DFT results

| compound | symmetry | case | theory | remark | result |
|---|---|---|---|---|---|
| orthorhombic CoTiAs | Pnma | (010)-oriented surface, 7.3 Å thick film | r²SCAN | - | average nearest-neighbor distance 2.339 angstrom; slab thickness between the outermost nuclei 6.211 angstrom; min. internuclear distance 2.248 angstrom |
| BaPd5Ga2 | Immm | Pt substituting for Pd (9-fold site), 1 in 20 | HSE06 | - | density of states within about 0.4 eV of the Fermi energy 0.246 states/eV per atom |
| Ba2ZnGa4Ge3 | P-4m2 | neutral Zn-on-Ga antisite (site 3 of 3), 30-atom cell, from the pure elements | r²SCAN | - | formation energy E_f 0.14 eV |
| Ti3Mo2Zn | P4/mmm | - | PBEsol | doubtful: the average over energy may be far from the value at the Fermi level itself, and can even change the other way | density of states within about 0.2 eV of the Fermi energy 1.165 states/eV per atom |
| Fe2Co3Ge | P-3m1 | Ni substituting for Fe (site 2 of 3), 1 in 12 | MACE-MPA-0 (machine-learned potential) | - | substitution energy E_sub 0.35 eV |
| Cu6InGa | P-6m2 | neutral Cu vacancy (site 1 of 2), 24-atom cell | BEEF-vdW | - | density of states within about 0.4 eV of the Fermi energy 0.321 states/eV per atom |
| tetragonal Al3Ru4Mo | I4/mmm | Ir_Ru defect, 1 out of 16 | PET-MAD-S 1.6 (machine-learned potential) | - | substitution energy E_sub -0.52 eV |
| FeCN2 | P63/mmc | (11-20) surface, 4.6 Å film | r²SCAN | not the ground state | net magnetization 1.00 μB/atom |